[MACE-MPA-0 (machine-learned potential)] CaLaNi₂O₆ (Fm3̄m): bulk modulus B = 133 GPa